rhombohedral Al6TeO12 [R-3] | r²SCAN | shear modulus 123 GPa | modulus of elasticity 315 GPa
monoclinic Pd4Fe3 [C2/m] | r²SCAN | K0 175 GPa